Li2BaAs2 [No. 139] was studied in vdW-DF-cx, where its atomic volume equals 22 A^3/atom.